r²SCAN predicts that a Ga atom (bonded to 4 O; 3.19 Å from the defect) at interstitial H (charge -1; as H on metal; nearest metals Ga at 1.9 Å, In at 1.9 Å, Ga at 3.0 Å, Ga at 3.2 Å and Ga at 3.3 Å) in amorphous 2:3:1 indium-gallium-zinc oxide (remark: such values missed their lab check; a learned potential made the glass; usually not the lowest form at this charge) has a quadrupole coupling C_Q of ⁷¹Ga of 13.2 MHz and a field-gradient asymmetry η of 0.66. r²SCAN predicts that a Ga atom (bonded to 5 O; 3.85 Å from the defect) at an O vacancy (charge 0; the missing O was bonded to 2 Ga; nearest metals Ga at 1.7 Å, Ga at 1.7 Å, Zn at 2.7 Å, Ga at 2.9 Å and Zn at 3.1 Å) in amorphous 1:4:1 indium-gallium-zinc oxide (remark: such values missed their lab check; a learned potential made the glass) has a quadrupole coupling C_Q of ⁷¹Ga of 18.3 MHz and a field-gradient asymmetry η of 0.65. LAK on r²SCAN geometries gives a Ga atom (bonded to 4 O; 2.88 Å from the defect) at interstitial H (charge -1; as H on metal; nearest metals Ga at 1.6 Å, Ga at 1.6 Å, Ga at 2.9 Å, Ga at 3.0 Å and Ga at 3.3 Å) in amorphous gallium zinc oxide with an atomic Ga:Zn ratio of 5:1 (remark: such values missed their lab check; a learned potential made the glass; usually not the lowest form at this charge; the sign means little, as η is near 1) a quadrupole coupling C_Q of ⁷¹Ga of 14.6 MHz. LAK on r²SCAN geometries gives a Ga atom (bonded to 6 O; 2.58 Å from the defect) at interstitial H (charge -1; as a hydroxyl; nearest metals Ga at 2.3 Å, Ga at 2.6 Å, In at 2.7 Å, Ga at 2.8 Å and Ga at 3.1 Å) in amorphous indium gallium oxide with an atomic In:Ga ratio of 1:5 (remark: such values missed their lab check; a learned potential made the glass; metals trap two of the electrons, and in HSE06 such forms are almost never as stable as charge +1) a quadrupole coupling C_Q of ⁷¹Ga of -6.5 MHz.